DFT results

CdMg2Te5Zn2 in No. 119, Ag_Mg center, site fraction 1/10 by PET-MAD-S 1.6 (machine-learned potential) → substitutional energy 2.06 eV